gaseous CrO3, name: chromium trioxide; ωB97X-D3(BJ); Hirshfeld charge on Cr: 0.95 e; partial charge per O atom (Hirshfeld): -0.32 e